Task: estimate the DD-PBE0 on HSE06 geometries result for an interstitial fluorine atom (F<sub>i</sub>) in InGaZnO<sub>4</sub> (space group P2/m) (Ga and Zn ordered in rows, charge +2, spin 3/2, about Cs symmetry, nucleus: F with 1 Ga at 1.92 Å and 2 Zn at 1.99 to 2.00 Å, part of the defect, 4.45 Å from the atom with the most spin).
Answer: Fermi contact hyperfine constant for ¹⁹F 16.8 MHz, b(¹⁹F) in A∥ = a + 2b -13.9 MHz and spin density integrated over the atom's Voronoi cell 0.035 electrons